Computed values

DFT-r2SCAN gives intergranular diffusion of F in fcc Rh along the (321)[-111] symmetric tilt CSL boundary (Σ7) (remark: this method missed its lab check) a segregation energy referenced to the solute's lowest-energy site in bulk Rh (negative values favor segregation) of -1.40 eV.